{"formula": "gas-phase reaction BF(OH)2 → BF(OH) + OH", "xc": "ωB97M-V//PBE0-D3(BJ)", "remark": "not checked against measurements", "BDE_298 [kJ/mol]": 622.9, "Gibbs free energy of reaction at 298 K and 1 bar [kJ/mol]": 574, "Gibbs free energy of reaction at 500 K and 1 bar [kJ/mol]": 541, "Gibbs free energy of reaction at 700 K and 1 bar [kJ/mol]": 508}
{"formula": "gas-phase reaction BCl2(NHMe) → BCl2 + NHMe", "xc": "r²SCAN-D4//PBE0-D3(BJ)", "remark": "not checked against measurements", "BDE_298 [kJ/mol]": 510.1}
{"formula": "gas-phase reaction Cr(hfac)3 → Cr(hfac)2 + hfac", "case": "hfac: hexafluoroacetylacetonato", "xc": "PBE0-D3(BJ)", "remark": "not checked against measurements", "BDE_298 [kJ/mol]": 323.1, "ΔS(298 K, 1 bar) for the reaction [J/(mol K)]": 239}
{"formula": "gas-phase reaction GeMe3(iBu) → GeMe3 + iBu", "xc": "r²SCAN-D4//PBE0-D3(BJ)", "BDE_298 [kJ/mol]": 294.9}
{"formula": "gas-phase reaction Zr(SiH3)(NMe2)3 → Zr(SiH3)(NMe2)2 + NMe2", "xc": "ωB97M(2)//PBE0-D3(BJ)", "remark": "not checked against measurements", "BDE_298 [kJ/mol]": 403.7}
{"formula": "gas-phase reaction NbF4(NHMe) → NbF4 + NHMe", "xc": "ωB97M-V//PBE0-D3(BJ)", "remark": "not checked against measurements", "BDE_298 [kJ/mol]": 316.8, "Gibbs free energy of reaction at 298 K and 1 bar [kJ/mol]": 263, "Gibbs free energy of reaction at 500 K and 1 bar [kJ/mol]": 226, "Gibbs free energy of reaction at 700 K and 1 bar [kJ/mol]": 190}
{"formula": "gas-phase reaction Ag(hfac)(vtms) → Ag(hfac) + SiMe3(vinyl)", "case": "hfac: hexafluoroacetylacetonato, vtms: vinyltrimethylsilane", "xc": "CCSD(T)//PBE0-D3(BJ)", "remark": "not checked against measurements", "BDE_298 [kJ/mol]": 134.5}
{"formula": "gas-phase reaction TiCl3(OiPr) → TiCl2(OiPr) + Cl", "xc": "ωB97M-V//PBE0-D3(BJ)", "BDE_298 [kJ/mol]": 371.8, "Gibbs free energy of reaction at 298 K and 1 bar [kJ/mol]": 328, "Gibbs free energy of reaction at 500 K and 1 bar [kJ/mol]": 298, "Gibbs free energy of reaction at 700 K and 1 bar [kJ/mol]": 269}